Computed values

DFT-PBEsol run on 1L NbOClBr (NbOI2 prototype) with alternating Cl and Br bridges and Cl-bridged metal dimers, with the ferroelectric distortion removed, cell fully relaxed (remark: not checked against measurements) finished: energy relative to the polar form = 12.14 meV per 8-atom cell